Compound & Theory & d(Si–I) at the transition state for the bond being cleaved [Å] & ν‡ (magnitude of the imaginary frequency, fixed slab) [cm⁻¹] & q_Bader(ads) at the TS [e] & ΔZPE‡ (forward) [eV] \\
\hline
reaction cyclo[C(CH3)(SiI3)CHCHCHCH]* → cyclo[C(CH3)(SiI2)CHCHCHCH]* + I* on Si-terminated ZrSi2(021) (axes c < a < b) & rev-vdW-DF2 & 3.06 & 24 & -1.65 & -0.06 \\